formula; symmetry; theory; remark; residual resistivity per at.% excess Lu in the dilute limit, with Lu_Al antisite defects [μΩ-cm]
Al-Lu compound Al2Lu; No. 227; r²SCAN + defect scattering theory; "not checked against measurements; this defect holds the excess only above a site fraction of about 2e-13 at 400 °C"; 37.5